Calculated properties

Within r2SCAN+rVV10, the reaction Ru(tmm)(CO)3 → C7H5O3Ru* + H* (by C-H scission; Ru(tmm)(CO)3 = tricarbonyl(trimethylenemethane)ruthenium) at a full inhibitor layer of acetone (bound by acetone → C3H5O* + ½ H2; 4.4 per nm²), less one molecule per cell, on bare (0001) face of ruthenium (surface cell area 1.57 nm²) (remark: an unconfirmed saddle; the inhibitors move aside, over an unknown barrier) is found to have a dTS(C–H), reacting atoms of 1.55 Å, a dTS(H–Ru), reacting atoms of 1.65 Å and a dTS(C–Ru), reacting atoms of 2.07 Å.
Tetrakis(dimethylamido)hafnium adsorbed on a full inhibitor layer of benzenethiol (bound by PhSH → C6H5S* + ½ H2; 2.0 per nm²) on bare W(110) (1.48 nm² cell) was studied in r2SCAN+rVV10, where its shortest H(molecule)–H(inhibitor) distance equals 2.17 Å, its h(Hf) of the precursor above the uppermost heavy atom of the unperturbed layer equals 4.0 Å and its net Bader charge on the adsorbed molecule equals 0.01 e.